Simulation summary

vdW-DF2 gives Ca2Pd3Pt3Al4 in Cmmm (remark: doubtful: the cell and its end members may not have kept one structure) a ΔH_mix relative to CaPt3Al2 (P6/mmm) and CaPd3Al2 (P6/mmm) of -11.37 meV/atom.